DFT results

- gaseous SeCl2, name: selenium dichloride: ωB97M-V//ωB97X-D3(BJ) Se 4p character of the excess-electron orbital in the relaxed anion 80 %, Cl 3p character of the excess-electron orbital in the relaxed anion 20 %, RMS radius of the excess-electron orbital in the relaxed anion 1.7 Å